First-principles data

Compound  Symmetry  System  Method  Remark  Result
Hg4 S2 Se1 Te1  I-42m  -  r²SCAN+rVV10  -  nearest neighbours (Hg–S) 2.58 Å; nearest neighbours (Hg–Se) 2.66 Å; nearest neighbours (Hg–Te) 2.79 Å
zinc-blende GeSi  -  nickel incorporated on the silicon sublattice  r²SCAN with HSE06 band edges  further charges may be stable  zero phonon line (hole capture at charge -1) 0.59 eV; relaxation energy (hole capture at charge -1) 0.13 eV; mean phonon energy (hole capture at charge -1) 28 meV; lower bound on the Huang Rhys factor (hole capture at charge -1) 4.8; classical barrier to nonradiative capture (hole capture at charge -1) 0.40 eV; emission peak if radiative (hole capture at charge -1) 0.46 eV